{"compound": "bare Cu(100)", "system": "surface Cu atom (bonded to H and 8 Cu; level with the adsorbate-free surface's top heavy atom; one of 3 alike) beside reacted GeH4 (split into GeH3 (on Cu) and H (on Cu)), coverage 0.99 per nm²", "method": "RPBE ΔSCF on r2SCAN+rVV10 geometries", "remark": "its lab check passed, but had no case like this; other products may be lower", "Cu 2p3/2 BE (vs. EF, one-point calibration to experiment) [eV]": 932.62, "Cu 2p3/2 binding energy shift relative to the substrate peak [eV]": -0.19}
{"compound": "pristine Cu2O (111) facet", "system": "surface Cu atom (bonded to O, and to Cl of the adsorbate; 0.6 Å below the adsorbate-free surface's top heavy atom) beside reacted SiHCl3 (split into Cl2HSi (on Cu and O) and Cl (on Cu)), adsorbate coverage of 0.81 per nm²", "method": "PBEsol ΔSCF on r2SCAN+rVV10 geometries", "remark": "its lab check passed, but had no case like this; another termination may be more stable; the surface is metastable, as it has a lower form; includes a rearrangement of the slab; its calibration, in a metal, may not carry over; other products may be lower; less sure for a transition metal in a compound", "EB(Cu 2p3/2) (adsorbate-free surface E_vac = 0, calibrated to one experimental line) [eV]": 937.74}